Computed values

Within mBEEF, the CdZn4Se4Te (100) surface (I-4m2) (6.2 Å thin film) is found to have a computed band-gap energy of 1.8 eV.